According to r²SCAN+rVV10, TmMg(110) on top of HgPo(110) (remark: the work of separation and contact potential missed their lab checks) has a V$_{CPD}$ of -0.63 eV.
According to r²SCAN+rVV10, WN(10-10) on top of TaN(11-20) (P-62m) has a V$_{CPD}$ of 0.12 eV.
At the r²SCAN+rVV10 level, SrPd$_2$(100) on top of ZrSi$_2$(010) (remark: the work of separation and contact potential missed their lab checks) shows a V$_{CPD}$ of -1.28 eV.
According to r²SCAN+rVV10, bcc W(100) on top of TaN(10-10) (P-6m2) (remark: the work of separation and contact potential missed their lab checks) has a V$_{CPD}$ of -1.04 eV.
According to r²SCAN+rVV10, TiSi$_2$(010) (Cmcm) on top of TiW(100) [bcc (100)] (remark: the work of separation and contact potential missed their lab checks) has a V$_{CPD}$ of 1.08 eV.
According to r²SCAN+rVV10, YGe$_3$(010) on top of NdHg(110) (remark: the work of separation and contact potential missed their lab checks) has a V$_{CPD}$ of 1.52 eV.
At the r²SCAN+rVV10 level, R-3m Ti8C5(01-12) on P-62m TaN(11-20) shows a V$_{CPD}$ of -1.50 eV.
At the r²SCAN+rVV10 level, Y$_5$Si$_3$(0001) on top of YNi$_2$(111) (remark: the work of separation and contact potential missed their lab checks) shows a V$_{CPD}$ of -1.17 eV.